We ran r2SCAN on HfSe (I41md, No. 109) (remark: doubtful: the gap is so narrow that the bands may be crossed or inverted) and found that its calculated band-gap energy is 0.03 eV.

We ran HSE06 on VMg3O4 (P2/c, No. 13) ((100) in-plane biaxial strain of -2.4%) and found that its calculated band-gap energy is 3.60 eV.

We ran r2SCAN on Zn5CdTe6 (R3m, No. 160) and found that its effective mass of electrons is 0.11 m₀.

We ran PBEsol on Ti2RuRh (Fm-3m) and found that its density of electronic states g(E) within roughly 0.2 eV on either side of the Fermi level is 0.913 states/eV per atom, its mean Fermi velocity ⟨v_F⟩ is 3.294 10⁵ m/s, its intraband plasma frequency ω_p (isotropic average) is 4.640 eV and its direction-averaged resistivity scaling figure of merit (ρ_0λ) is 8.957 10⁻¹⁶ Ω m².

When In2Ga3As4Sb (Imm2, No. 44) is calculated with PET-MAD-S 1.6 (machine-learned potential), the atomic volume is 26.2 Å^3/atom.

When YFrTe2 (P63/mmc, No. 194) is calculated with PBEsol, the atomic volume is 38.5 Å^3/atom.

When Ag2NaCsTe2 (P-3m1, No. 164) is calculated with PBEsol, the incompressibility is 29 GPa.

We ran r2SCAN on Ru3Cu2Ag (P3m1) (on the lattice of Ru3Ir2Ag) and found that its direction-averaged resistivity scaling figure of merit (ρ_0λ) is 7.797 10⁻¹⁶ Ω m², its resistivity–mean free path product in the basal plane is 6.078 10⁻¹⁶ Ω m² and its bulk resistivity × MFP, c direction is 17.95 10⁻¹⁶ Ω m².

We ran MEAM (force field) on TiAl3-type Pt3V ((100) in-plane biaxial strain of +2%) (remark: without LO-TO splitting) and found that its highest phonon wavenumber at q = 0 (without LO–TO splitting) is 339 cm^-1.

When SeO3 (P6322) is calculated with HSE06, the calculated smallest direct gap is 0.313 eV.

We ran BLYP+D3 on Al2S2ClBr (Cm, No. 8) and found that its atomic volume is 25.1 Å^3/atom.

We ran LDA on RuIr5 (Cmmm) (+3% biaxial strain in the (001) plane) and found that its calculated band-gap energy is 0.00 eV.